{"compound": "Ti0.6Ga0.4O1.31N0.33–GaN interface", "method": "r2SCAN", "remark": "a learned potential made the glass", "insulator density [g/cm^3]": 4.104, "gate dielectric optical permittivity ε_opt": 4.850}